A Ga atom (bonded to 6 O; to 5 O without the defect; 3.90 Å from the defect) at interstitial H (charge -1; as H on metal; nearest metals Ga at 1.5 Å, Ga at 2.2 Å, Ga at 2.7 Å, Ga at 2.8 Å and Ga at 2.9 Å) in Ga2O3 in the amorphous state was studied in r2SCAN (remark: not checked against measurements; a learned potential made the glass; usually not the lowest form at this charge; without the cell's charged background, about 0.2 eV higher per unit of positive charge; with the core hole its sign may differ), where its initial-state Ga 1s binding-energy shift (relative to its element's mean in the defect-free film) equals -0.18 eV and its initial-state Ga 1s binding-energy shift (relative to the same atom without the defect) equals -0.54 eV.

Within HISS, a near-interface Si dangling bond backed by three Si, HfO2 on Si(001) (0.6 Å into the Si from interface 1, the upper (001) face of Si against HfO2, total charge -1, reaction: Si-H + H in a bond of the channel → bare Si + H2) (remark: one path at one site in one model; the products have a lower arrangement; the same calculation in HSE06 missed its lab check) is found to have an energy of the final state relative to the neutral dangling bond alone, H2 in the gas and an electron at the conduction edge of Si of 0.28 eV.

Within HSE06 ΔSCF on r2SCAN+rVV10 geometries, a C atom (bonded to O and 2 C, and to O of the surface) of intact adsorbed hexafluoroacetylacetone (enol) on pristine anatase TiO2(101) (at a coverage of 0.86/nm²) (remark: not checked against measurements; at best metastable, as a reacted form is lower) is found to have a core-level C 1s binding-energy shift (relative to C bonded to O and 2 C in gaseous Hhfac, 1.31, 1.36 and 1.52 Å from its heavy neighbours) of -0.30 eV.

the reaction Ni(CO)4* → Ni(CO)3* + CO* on Si-terminated NiSi2(111) precovered with 15.6 Si per nm² (1.15 nm² cell) was studied in RPBE//rev-vdW-DF2 (remark: this method puts whole depositions too far uphill), where its reaction energy (each species adsorbed separately) equals 0.35 eV.

Within HSE06, the Al-decorated O vacancy (2 adjacent Hf replaced with 2 Al) in the vicinity of the a-HfO2-on-a-InGaZnO4 interface (d_int = 0.0 Å (in a-HfO2, from interface #1)) (remark: one site in one model; the defect moves or rebonds away from this site; this method missed its lab check) is found to have an isotropic O-17 hyperfine coupling of the atom with the most spin (charge state +1) of -52.2 MHz.

A Cl atom (in Cl3Si; bonded to Si, and to Cu of the surface; one of 2 alike) of reacted SiCl4 (split into Cl3Si (on Cu) and Cl (on Cu)) on clean Cu(100) (at a coverage of 0.99/nm²) was studied in PBEsol ΔSCF on r2SCAN+rVV10 geometries (remark: not checked against measurements; other products may be lower), where its core-level Cl 2p3/2 binding-energy shift (relative to Cl bonded to Si in gaseous SiCl4, after adding the adsorbate-free surface's work function) equals -2.83 eV.

an isolated Ti adatom at the A step of stepped Re(0001) (square microfacet) was studied in transition-state theory on RPBE with r2SCAN+rVV10's prefactor (remark: the same calculation in r2SCAN+rVV10 missed its lab check on barriers), where its rate per path of hopping on the terrace (25 °C) equals 2.1e+10 s⁻¹ and its rate per path of hopping on the terrace (100 °C) equals 5.3e+10 s⁻¹.

The recoil ejection of GeH from the surface of H/Si0.5Ge0.5(100)-(2×1) at a coverage of 1 H per dimer atom (kick 50° from the outward normal at a random open azimuth to the group GeH as a whole, which has 2 Ge-Ge and 1 Ge-Si bonds to the surface and whose Ge lies 1.45 Å below the highest atom, 1.22 nm² cell at 0 K, one trajectory after a recoil of 9.039 eV) was studied in r2SCAN molecular dynamics, where its force pulling the GeH back (at 18.22 fs) equals 1.50 eV/Å, its force pulling the GeH back (at 35.04 fs) equals 1.98 eV/Å, its force pulling the GeH back (at 57.9 fs) equals 1.37 eV/Å, its force pulling the GeH back (at 86.99 fs) equals 0.53 eV/Å, its force pulling the GeH back (at 119.75 fs) equals 0.59 eV/Å and its force pulling the GeH back (at 160.01 fs) equals 0.43 eV/Å.